We ran detailed balance with unit sticking on rev-vdW-DF2 on AlH2(dmap) adsorbed on Al-terminated Ni2Al3(10-11) (dmap: 1-dimethylamino-2-propoxide) (remark: this method missed its lab check on binding energies) and found that its common logarithm of the desorption rate coefficient k_des in s⁻¹ at 200 °C is -7.2, its common logarithm of the desorption rate coefficient k_des in s⁻¹ at 300 °C is -2.6 and its common logarithm of the desorption rate coefficient k_des in s⁻¹ at 400 °C is 0.5.

We ran DD-RSH-CAM on Bi on P's site in InAlP2 (P-4m2) and found that its closest bismuth–aluminum distance, charge state +1 is 2.67 Å, its off-center displacement of Bi (charge state +1) is 0.08 Å, its closest bismuth–aluminum distance, charge state 0 is 2.65 Å and its off-center displacement of Bi (charge state 0) is 0.01 Å.